Calculations on O at the (11-22)[1-100] symmetric tilt grain boundary in hcp Ru (1.06 solute atoms per nm²) with RPBE (remark: the same calculation in r2SCAN missed its lab check) yield a segregation energy from its most stable site in bulk Ru (negative if bound) (most stable site) of -0.59 eV.